Computed values

| Crystal | Case | Functional | Remark | Result |
|---|---|---|---|---|
| a free-standing (011) film of 12 cation layers cut from non-polar orthorhombic (Pbcn) ZrO2 | indexed on a 5.0 × 5.6 × 5.2 Å cell, bare | r2SCAN+rVV10 | this method missed its lab check; the Pbcn crystal isn't quite a minimum; the film left that phase as it relaxed, and what it became depends on the search | Δd_1,2/d_bulk (cation layers counted from the surface, average of both surfaces) -30.4 %; Δd_2,3/d_bulk (cation layers counted from the surface, average of both surfaces) 6.8 %; Δd_3,4/d_bulk (cation layers counted from the surface, average of both surfaces) -10.6 %; Δd_4,5/d_bulk (cation layers counted from the surface, average of both surfaces) -5.8 %; Δd_5,6/d_bulk (cation layers counted from the surface, average of both surfaces) -7.1 %; Δd_6,7/d_bulk (cation layers counted from the surface, average of both surfaces) -6.5 % |
| free-standing (011) slab of polar orthorhombic (Pca21) HfO2 with 7 cation layers | uncapped clean surfaces, c-axis polar | r2SCAN+rVV10 | this method missed its lab check; it may have no barrier to the lower form; only metastable | cation interlayer relaxation Δd_1,2 vs. bulk (counted from the P+ surface) -24.2 %; cation interlayer relaxation Δd_2,3 vs. bulk (counted from the P+ surface) 13.5 %; cation interlayer relaxation Δd_3,4 vs. bulk (counted from the P+ surface) -1.3 %; cation interlayer relaxation Δd_4,5 vs. bulk (counted from the P+ surface) -1.9 %; cation interlayer relaxation Δd_5,6 vs. bulk (counted from the P+ surface) 8.9 %; cation interlayer relaxation Δd_6,7 vs. bulk (counted from the P+ surface) -15.6 % |